Crystal  Space group  Case  Theory  Remark  Result
reaction Al(N(CH3)2)2(dmap)* → Al(N(CH3)2)(dmap)* + N(CH3)2* on Al/Ni-terminated NiAl(110)  -  dmap: 1-dimethylamino-2-propoxide  harmonic transition-state theory on rev-vdW-DF2  this method missed its lab check on barriers  log10 k_fwd (s⁻¹) at 200 °C 6.6; log10 k_fwd (s⁻¹) at 300 °C 7.5; log10 k_fwd (s⁻¹) at 400 °C 8.2; common logarithm of the rate constant of the back reaction in s⁻¹ per site, at 300 °C and unit coverages 8.2; log10 γ at 300 °C, γ = reaction probability per gas-surface collision 0.0
wurtzite Ga0.75Sc0.25N with Gd on 4.17% of the cation sites  -  stress-free, one quasi-random Ga34Sc12Gd2N48 cell  DFT (PBEsol)  not checked against measurements  k_t² 8.7 %
a-InGaZnO (In:Ga:Zn = 5:1:6)  -  Zn atom (bonded to 4 O; 2.52 Å from the defect) at an O vacancy (charge +2; the missing O was bonded to 2 In and 2 Zn; nearest metals Zn at 2.3 Å, In at 2.4 Å, Zn at 2.5 Å, In at 2.6 Å and Zn at 3.0 Å)  r2SCAN meta-GGA  such values missed their lab check; a learned potential made the glass  ⁶⁷Zn quadrupole coupling constant (C_Q) 27.3 MHz; quadrupolar asymmetry parameter ηQ 0.67
vacancy-compensated Ca-doped ZrO2 (monoclinic, P21/c) with 3.12% Ca on cation sites and 1.56% vacancies on O sites  -  on a (001) polar-phase template at +3% epitaxial strain, in its own energetically favored orientation, one Zr31CaO63 quasirandom configuration  r2SCAN+rVV10  -  CN_eff(Ca) 5.9; average bond length of Ca 2.285 angstrom; CN_eff(Zr) 6.6; average bond length of Zr 2.143 angstrom; CN_eff(O) 3.4; average bond length of O 2.148 angstrom
O-site vacancy in amorphous quaternary In–Ga–Zn–O, In:Ga:Zn = 5:1:3  -  168-atom cell, configuration 1, Fermi energy at the conduction band edge, ½O2 reference  r2SCAN meta-GGA  a learned potential made the glass; not checked against measurements; a lower path may be missing  formation energy of the most stable site plus percolation barrier for migration, charge +2 2.65 eV
Hf(OiPr)4 adsorbed on hydroxylated monoclinic HfO2(-111), with 2.3 terminal OH and 2.3 bridging OH per nm²  -  coverage 0.57 per nm², intact  RPBE-D3//r2SCAN+rVV10  not checked against measurements; counts from the monomer, though the vapour can be largely dimers  adsorption energy (negative if bound) -3.23 eV
surface reaction RuO(OH)* + H* ⟶ RuO* + H2O* on the Ru(0001) slab  -  -  rev-vdW-DF2  the saddle is only one stage's, and another may be higher; DFT didn't follow the whole path; the saddle is mainly another motion than the bond's breaking  Ru-O separation at the saddle point for the dissociating bond 3.44 angstrom; O-H bond length in the transition state (forming bond) 0.98 angstrom; imaginary frequency of the transition state (magnitude, rigid slab) 154 cm^-1; net Bader charge of the adsorbate at the transition state -0.49 e; ZPE correction to the forward barrier 0.09 eV
the reaction CH2CO* → CH2C* + O* on Rh(211)  -  -  RPBE//rev-vdW-DF2  -  Ea from the adsorbed reactant 0.58 eV; apparent activation energy relative to the gas-phase reactant -0.34 eV
single Mo adatom on Mo(110) under 3% biaxial tensile strain  -  -  DFT (PBEsol)  the same calculation in r2SCAN+rVV10 missed its lab check on metal adatoms  adatom adsorption energy, E_ads = E(slab+atom) − E(slab) − E(atom) -6.006 eV
Al3Sc  Pm-3m, no. 221  Ti substitutional on Sc (Ti_Sc)  r2SCAN meta-GGA  -  Ti Bader charge 0.94 e; atomic magnetic moment of titanium 0.0 Bohr magnetons; relaxation volume -7.0 Å^3; d_min(Ti-Al) 2.85 angstrom
a-InGaZnO (In:Ga:Zn = 4:2:3)  -  In atom (bonded to 5 O at 2.07 to 2.20 Å), pristine, quenched model 2  HSE06 on r2SCAN geometries  such values missed their lab check, which had only other elements; a learned potential made the glass  C_Q(¹¹⁵In) -182 MHz
O vacancy occupied by a single H atom in amorphous In-Ga-Zn-O (In:Ga:Zn = 3:2:1)  -  -  DD-PBE0  a learned potential made the glass; not checked against measurements  site-to-site standard deviation of the H incorporation energy into the vacancy from H2 gas, per H, q = 0 (empty) and q = +1 (filled), EF at the CBM 0.37 eV; site-to-site standard deviation of the H incorporation energy into the vacancy from H2 gas, per H, q = +2 (empty) and q = +1 (filled), EF at the CBM 0.32 eV
initially bare W(110), then modified (added H: 28.3 per nm²)  -  recoil ejection of H from the surface, kick along the outward normal to the H atom, which has 1 H-W bond to the surface and is outermost, 0.85 nm² cell at 0 K, one trajectory after a recoil of 2.563 eV  r2SCAN molecular dynamics  -  atomic-sphere-projected spin magnetic moment of the hydrogen at 2.6 fs into the trajectory 0.00 Bohr magnetons; atomic-sphere-projected spin magnetic moment of the hydrogen at 6.39 fs into the trajectory 0.24 Bohr magnetons; atomic-sphere-projected spin magnetic moment of the hydrogen at 12.83 fs into the trajectory 0.34 Bohr magnetons; atomic-sphere-projected spin magnetic moment of the hydrogen at 22.17 fs into the trajectory 0.37 Bohr magnetons; atomic-sphere-projected spin magnetic moment of the hydrogen at 31.54 fs into the trajectory 0.38 Bohr magnetons
alpha-quartz SiO2  P3221  Ge on Si's site next to interstitial H, charge -1, atom: O with 1 H at 0.98 Å and 1 Si at 1.59 Å, 1.0 Å from the defect  HSE06 ΔSCF on r2SCAN geometries  such values missed their lab check  EB(O 1s) − EB(O 1s, perfect crystal) -1.72 eV
a-InGaZnO (In:Ga:Zn = 1:1:2)  -  Zn atom (bonded to 4 O; 2.99 Å from the defect) at interstitial H (charge -1; as H on metal; nearest metals Zn at 1.7 Å, Zn at 1.7 Å, Ga at 2.5 Å, Zn at 3.0 Å and Ga at 3.2 Å)  r2SCAN meta-GGA  not checked against measurements; a learned potential made the glass; usually not the lowest form at this charge; without the cell's charged background, about 0.2 eV higher per unit of positive charge; with the core hole its sign may differ  Zn 1s XPS binding energy shift (initial-state approximation) referenced to the mean of all Zn sites in the defect-free film -0.05 eV; change in the atom's initial-state Zn 1s binding energy on introducing the defect 0.00 eV
aqueous complexation reaction [Au(H2O)4]³⁺ + C3H3N2⁻ = [Au(C3H4N2)(OH)(H2O)2]²⁺ + H2O  -  ligand, in any protonation state: pyrazole  ωB97M-V/SMD//B3LYP-D4 with no outer waters  this method missed its lab check; the method's mean absolute error on like measurements is 8.1 log units  log K for binding at 25 °C 52.0; standard Gibbs free energy of reaction at 25 °C -296.9 kJ mol⁻¹
low-density amorphous InGaZnO4 (5.53 g/cm³)  -  In atom (neighbours O at 2.04, 2.06, 2.13, 2.20 and 2.23 Å; nearest metal Ga at 2.86 Å; 3.81 Å from the defect) at an O vacancy (charge +1; the missing O was bonded to 2 In and 2 Ga; nearest metals Ga at 1.9 Å, In at 2.1 Å, Ga at 2.5 Å, In at 2.6 Å and Ga at 3.4 Å)  r2SCAN meta-GGA  a learned potential made the glass; this form is never the stable one in HSE06  s contribution to the local spin moment in the PAW sphere 0.002 electrons; spin-up minus spin-down p occupancy of the atom's PAW sphere 0.000 electrons; nd↑ − nd↓ in the atom's PAW sphere 0.000 electrons
NbAl3  I4/mmm  O migration by the interstitial mechanism, in the fastest direction, within the (001) plane, under 1 bar of O2, as if the solution stayed dilute and no compound formed  RPBE + harmonic transition-state theory on rescaled r2SCAN geometries and vibrations  not checked against measurements; beyond the dilute limit, so only a formal value  log10 permeability in atoms/(m·s) at 100 °C 25.2; log10 permeability in atoms/(m·s) at 400 °C 21.9; log10 permeability in atoms/(m·s) at 800 °C 20.4
6R-CaSi2  R-3m  (10-10) top surface, current in that plane and perpendicular to [-12-10], single crystal with fully diffuse surfaces  r2SCAN + a Boltzmann size-effect model  not checked against measurements; its bulk resistivity comes from a calculation that missed its lab check  thin-film resistivity at 295 K and 5 nm thickness 59.0 uOhm cm; thin-film resistivity at 295 K and 10 nm thickness 44.4 uOhm cm; thin-film resistivity at 295 K and 20 nm thickness 36.2 uOhm cm
gaseous HNEt2  -  name: diethylamine  r2SCAN-D4//ωB97X-D3(BJ)  -  adiabatic ionization potential 7.69 eV
polar orthorhombic ZrO2 (space group 29) with cation-site Sr at 9.38% and compensating O vacancies on 4.69% of the O sublattice  -  zero stress, single Zr29Sr3O61 SQS, single domain, axis 1 ∥ long axis, axis 3 ∥ P (fluorite reference)  r2SCAN+rVV10  not checked against measurements  piezoelectric tensor component d33 -4.5 pm/V; piezoelectric tensor component d31 4.8 pm/V; piezoelectric tensor component d32 -3.9 pm/V; piezoelectric tensor component d15 7.3 pm/V; piezoelectric tensor component d24 11.9 pm/V; d33,f of a substrate-clamped film along the c axis -4.10 pm/V
Σ3 (55-1)/(117)[1-10] asymmetric tilt GB in B1-HfN  -  -  RPBE  not checked against measurements; the cut leaves faces that lie above the crystal's plain ones  work of separation per unit area 2.91 J m-2
ion-pair production in the gas phase (e + HfCl3(OSiH3) → HfCl3⁺ + SiH3O⁻ + e)  -  -  PBE0-D3(BJ)//ωB97X-D3(BJ)  not checked against measurements  thermochemical onset at 0 K 10.62 eV
O-site vacancy in amorphous quaternary In–Ga–Zn–O, In:Ga:Zn = 2:3:1  -  174-atom supercell, sample 1  DD-PBE0  a learned potential made the glass; not checked against measurements  Em (long-range, from the deepest site), q = +2 1.65 eV
intermediate in the gas-phase ligand-exchange reaction TaF5 + AlH(CH3)2 → TaHF4 + Al(CH3)2F  -  singlet, both breaking and forming bonds present  ωB97X-D3(BJ)  -  ΔS with respect to the free reactants at 298 K and 1 bar -171.4 J/(mol K); length of the extra tantalum-aluminum bond connecting the two reaction partners 2.97 angstrom; Mayer bond order (MBO) of the additional Ta–Al bond linking the reactants 0.15; Hirshfeld partial charge summed over the first reactant's atoms -0.06 e
3-atom Mn cluster on bare Ti-terminated TiN(111)  -  most stable configuration found, no reaction with the surface  DFT (PBEsol)  the same calculation in r2SCAN+rVV10 missed its lab check; the slab's magnetism may be an artefact  energy released per atom when isolated adatoms aggregate into the cluster (positive if exothermic) 0.35 eV; E_(N−1) + E1 − EN (adsorbed clusters and isolated adatom) 0.72 eV; cluster binding energy per atom with respect to atoms in vacuum (> 0 if bound) 3.81 eV
Ge–S bond scission in GeH2(OH)-SGeH3, a molecular model of GeS2, via acidic hydrolysis with H3O⁺ in water  -  with 3 extra water molecules treated explicitly, 1 mol L⁻¹ etchant, direct pathway involving no adduct  PBE0-D3(BJ)/SMD//B3LYP-D4  this method missed its lab check; the change with temperature is unreliable; probably too high, as the hydronium must stay beside the bond  log10 of the pseudo-first-order Eyring rate constant per bond in s⁻¹ at 80 °C and 1 mol/L etchant -3.0; log10 of the pseudo-first-order Eyring rate constant per bond in s⁻¹ at 160 °C and 1 mol/L etchant -1.8
hexafluoroacetylacetone (enol) adsorbed on bare Ir(111)  -  coverage 0.98 per nm², intact  rev-vdW-DF2  -  shortest C(adsorbate)-Ir(surface) bond length 2.14 angstrom
NH2 adsorbed on fluorinated monoclinic ZrO2(-111), with 18.0 F per nm²  -  coverage 0.75 per nm², intact  r2SCAN+rVV10  not checked against measurements; the surface is metastable, as it has a lower form  adsorption energy (negative if bound) -1.11 eV
W(CO)6 on clean C54-TiSi2(001)  -  undissociated, 0.64 molecules/nm²  r2SCAN+rVV10  the thin slab distorts; the surface is metastable, as it has a lower form; at best metastable, as a reacted form is lower in r2SCAN+rVV10  E_def(surface) 0.59 eV; deformation energy of the adsorbate 6.60 eV; interaction energy between the distorted adsorbate and distorted surface -10.24 eV; E_ads,nl (nonlocal dispersion part of the adsorption energy) -0.76 eV
elementary step CHCHC* → CCHC* + H* on the Si-terminated (210) surface of TiSi (cell with b < c < a)  -  -  harmonic transition-state theory on rev-vdW-DF2  this method missed its lab check on barriers  log10 k_fwd (s⁻¹) at 200 °C 2.7; log10 k_fwd (s⁻¹) at 300 °C 4.6; log10 k_fwd (s⁻¹) at 400 °C 5.9; common logarithm of the rate constant of the back reaction in s⁻¹ per site, at 300 °C and unit coverages 7.7
polar o-phase (Pca21) HfO2 (001) film with 6 layers of metal ions and vacuum on both sides  -  polar c axis, 1×2 supercell, 2 OH⁻ adsorbed on the positive surface and as many H⁺ on the negative, 1 Ca substituting for Hf and 1 O vacancy, all per 52 Å² cell, dopants in the central layers  LDA on r2SCAN+rVV10 geometries  not checked against measurements; sensitive to the arrangement of H; its sign can depend on which middle layer the dopants took  change in E_vac(positive polar face) − E_vac(negative polar face) due to doping -1.35 eV